DFT results

| compound | theory | remark | result |
|---|---|---|---|
| P-3m1 MgBe2N2(0001) on P42/nmc HfO2(001) | r2SCAN+rVV10 | - | W_sep 1.11 J m-2; shortest interfacial contact distance 1.61 Å; interface dipole potential -0.659 eV |
| ZrNCl/phosphorene heterobilayer | r2SCAN+rVV10 with HSE06 band edges | - | conduction band lineup (ZrNCl measured from phosphorene) -0.699 eV |
| Mg3Sb2(01-11) [P-3m1] on TlInSe2(100) [I4/mcm], fit 2 | r2SCAN+rVV10 | - | W_sep 0.580 J m-2; shortest interfacial contact distance 2.60 Å; interface dipole potential 0.227 eV |
| Fm-3m MgO(100) on P63/mmc LiNbO2(0001) | r2SCAN+rVV10 | - | W_sep 0.847 J m-2; shortest interfacial contact distance 1.83 Å; interface dipole potential 0.570 eV |
| SrTiO3(110) [Pm-3m] on LiZnN(110) [F-43m] | r2SCAN+rVV10 with HSE06 band edges | - | valence band lineup (SrTiO3 measured from LiZnN) -2.10 eV; conduction band lineup (SrTiO3 measured from LiZnN) -0.663 eV |
| ZrH2(101) [I4/mmm] on Hf3Ge2(100) [P4/mbm] | r2SCAN+rVV10 | - | W_sep 2.20 J m-2; shortest interfacial contact distance 1.95 Å; ΔΦ (ZrH2 relative to Hf3Ge2) 0.432 eV |
| Pm-3m SrZrO3(100) on I4/mmm Ba2SnO4(001) | r2SCAN+rVV10 with HSE06 band edges | - | valence band lineup (SrZrO3 measured from Ba2SnO4) 0.250 eV; conduction band lineup (SrZrO3 measured from Ba2SnO4) 0.677 eV |
| Bi0.5La0.5ScO3/LaScO3 heterojunction, coherently strained to (001)-oriented Bi0.5La0.5ScO3 | a dielectric-dependent hybrid with spin–orbit coupling | - | valence band lineup (Bi0.5La0.5ScO3 measured from LaScO3) 0.763 eV; calculated bandgap of Bi0.5La0.5ScO3 3.84 eV; calculated bandgap of LaScO3 6.18 eV |
| NbSe2(0001) [P63/mmc] on CuGaTe2(103) [I-42d] | r2SCAN+rVV10 | - | shortest interfacial contact distance 2.34 Å; interface dipole potential 0.949 eV |
| Cmcm SrSn(010) on P63/mmc Ru(10-10), fit 4 | r2SCAN+rVV10 | - | W_sep 2.05 J m-2; shortest interfacial contact distance 2.60 Å; ΔΦ (SrSn relative to Ru) -2.74 eV |
| Eu deposited on SiGe(100) | r2SCAN with HSE06 band edges | this method failed a lab check: a barrier's change between two nitrides or other such compounds on Si or Ge | Schottky barrier to the conduction band 0.332 eV; Schottky barrier to the valence band 0.703 eV |
| CuAl(001) [C2/m] on CuAlTe2(001) [I-42d] | r2SCAN+rVV10 | this method failed a lab check: work of separation | W_sep 1.50 J m-2 |